Q: What does r2SCAN+rVV10 give for an O atom (in AlHO; bonded to H and Al) of the adsorbed product of the step (O)2AlMe* + H2O → (O)2Al(OH)* + CH4 (earlier: AlMe3 monomer binds at O-H and loses Me as CH4, then the grafted group loses Me as CH4 to another O-H) on hydroxylated α-Al<sub>2</sub>O<sub>3</sub> (0001) facet with bridge-bonded OH at a surface concentration of 15.3/nm² (coverage 0.73 per nm²) (remark: the product may have lower forms)?
A: The height above the adsorbate-free surface's top heavy atom is 2.3 Å.

Task: estimate the ωB97M-V/SMD//B3LYP-D4 result for germanium Ge-Ge bond oxidation (aqueous, oxidizer H<sub>2</sub>O<sub>2</sub>, cluster model GeH<sub>2</sub>(GeH<sub>3</sub>)-GeH<sub>3</sub>) (no further explicit waters, etchant at 1 mol/L, one-step oxidation) (remark: this method missed its lab check; the change with temperature is unreliable; a closed shell was kept, though an open one is lower; B3LYP-D4 and ωB97M-V disagree, so the saddle may be misplaced; probably too high, as this functional overestimates saddles with a long O-O bond; ωB97M-V's barriers for Ge and SiGe are far above those from measured etch rates).
Answer: Gibbs energy barrier at 80 °C (largest rise from the reactants or any minimum reached first) 195.5 kJ/mol and log10 of the Eyring rate per bond in s⁻¹ (80 °C, 1 mol/L of etchant) -16.0

Q: What does r2SCAN+rVV10 give for the band of the symmetric N-C stretch of CH3 bonded to N (one mode per cell) at the reacting site after the step SiMe3(NMe2) → SiMe3* + NMe2* on bare hexagonal La2O3(0001) (1.2 nm² cell) (remark: the product may have lower forms)?
A: The mean length of the stretching bonds is 1.451 Å, the Cartesian force constant between the bond's two atoms (along the bond) is 18.6 eV/Å² and the share of the named motion in the band is 74 %.

Task: estimate the DFT (r2SCAN) result for S substituting for C, plus added H, near the SiO<sub>2</sub>/4H-SiC(11-20) interface (2.2 Å into the 4H-SiC from interface 1) (remark: one site in one model; shallow levels aren't counted).
Answer: stable charge with the Fermi level at the VBM of 4H-SiC 1 e and stable charge with the Fermi level at the CBM of 4H-SiC -1 e

Q: What does rev-vdW-DF2 give for the reaction HCOOH* → HCO* + OH* on Mo(110) precovered with 1.8 CH2CHCHCH2 per nm² (1.12 nm² cell) (remark: not checked against measurements; the layer has a lower arrangement that the search missed)?
A: The reaction energy (each species adsorbed separately) is -1.50 eV.

Q: What does HSE06 (partly with r2SCAN force constants) + T-matrix and Boltzmann transport give for the point defect Cd<sub>Si</sub> in beta-trisilicon tetranitride (P6<sub>3</sub>/m) (charge -2, no free-carrier scattering, 1e20 defects/cm³, 300 K, relaxation-time approximation) (remark: the same calculation in r2SCAN missed its lab check on dopants that give free carriers; the defect's scattering is probably a little low; this method makes the pure crystal's conductivity far too high)?
A: The phonon frequency (below which 50% of the heat is carried) is 4.5 THz and the phonon mean free path (below which 50% of the heat is carried) is 50 nm.

Task: estimate the hybrid DFT (HSE06) result for Ni on Ti's site in anatase TiO2 (I41/amd) (charge +2, spin 1, about C2 symmetry, nucleus: O with 3 Ti at 1.92 to 1.99 Å, 2.75 Å from the atom with the most spin, mean of 2 alike) (remark: a lower, rearranged state exists).
Answer: net p spin on the atom (in its PAW sphere) 0.029 electrons

Task: estimate the DFT (r2SCAN) result for a Ga atom (bonded to 5 O; 3.92 Å from the defect) at interstitial H (charge +1; as a hydroxyl; nearest metals Ga at 2.4 Å, Ga at 2.5 Å, Ga at 2.6 Å, In at 2.8 Å and Zn at 2.8 Å) in amorphous In-Ga-Zn oxide (In:Ga:Zn = 2:3:1) (remark: such values missed their lab check; a learned potential made the glass).
Answer: quadrupole coupling C_Q of ⁷¹Ga -23.0 MHz and field-gradient asymmetry η 0.50

Q: What does r2SCAN + transition-state theory give for interstitial H in amorphous Ga-Zn-O with an Ga/Zn atomic ratio of 5/1 (174-atom sample no. 5) (remark: a learned potential made the glass; the activation energy is too high, to judge by measurements)?
A: The log10 of the diffusivity's Arrhenius prefactor in cm²/s (charge +1, 100 to 400 °C) is -1.9.

Q: What does rev-vdW-DF2 give for the band of the twist of NH2 bonded to two Hf (mixed with the wag of NH2 bonded to two Hf; one mode per cell) at the reacting site before the step N-H* + SiMe3(NMe2) → N-SiMe3* + HNMe2 on aminated monoclinic HfO2(001), with 3.8 bridging NH2 and 3.8 bridging OH per nm² (1.1 nm² cell) (remark: not checked against measurements; less sure, as it couples to atoms that were held)?
A: The infrared intensity (per cell, field normal to the surface) is 0.2 km/mol.

Q: What does DFT (r2SCAN) give for Zn2SnO4 (P4122) with Sb on 25% of the Sn sites (3.1×10²¹ cm⁻³) (periodic array of neutral dopants, at the undoped r2SCAN lattice, no spin-orbit coupling) (remark: the same calculation in HSE06 missed its lab check)?
A: The optical effective mass along c (undoped host with as many electrons in rigid bands) is 0.580 m_e and the optical effective mass perpendicular to c (undoped host with as many electrons in rigid bands) is 0.596 m_e.

Q: What does B2GP-PLYP-D3(BJ)//ωB97X-D3(BJ) give for the reaction Mn(CF<sub>3</sub>)(CO)<sub>4</sub>(g) + e⁻ → Mn(CF<sub>3</sub>)(CO)<sub>3</sub>⁺(g, rearranged) + CO(g) + 2e⁻ (remark: not checked against measurements; a ground state's spin is unsure)?
A: The thermochemical threshold energy at 0 K is 9.70 eV.